Computed values

Zn₄MgSc (P6/mmm)
functional: r2SCAN
Re(ε) at 633 nm: -3.9
ε″(633 nm): 18

Ni₁₀Zr₇ (Cmce)
functional: r2SCAN
Re(ε) at 633 nm: -1.0
ε″(633 nm): 20

Ni₂YSrGe₄ (Amm2)
functional: r2SCAN
Re(ε) at 633 nm: 2.4
ε″(633 nm): 13

La₄O₃N (Cmmm)
functional: r2SCAN
Re(ε) at 633 nm: -4.1
ε″(633 nm): 1.4

Pt3CuAg2 (P-3m1)
functional: r2SCAN
Re(ε) at 633 nm: -9.9
ε″(633 nm): 16

PdNi₂Y₄ (I-42d)
functional: r2SCAN
Re(ε) at 633 nm: -5.5
ε″(633 nm): 18

Sn₂AuPt (Pmmn)
functional: r2SCAN
Re(ε) at 633 nm: -5.5
ε″(633 nm): 23

Y₂La₂Si₂O (I4/mmm)
functional: r2SCAN
Re(ε) at 633 nm: 3.5
ε″(633 nm): 15

PtLaGe (P-6m2)
functional: r2SCAN
Re(ε) at 633 nm: -5.9
ε″(633 nm): 10

PuS₂ (P4/nmm)
functional: r2SCAN
Re(ε) at 633 nm: -1.5
ε″(633 nm): 5.9

Sc3AgO (Pm-3m)
functional: r2SCAN
Re(ε) at 633 nm: 6.9
ε″(633 nm): 15

Pd₇Mn (Fm-3m)
functional: r2SCAN
Re(ε) at 633 nm: -13
ε″(633 nm): 15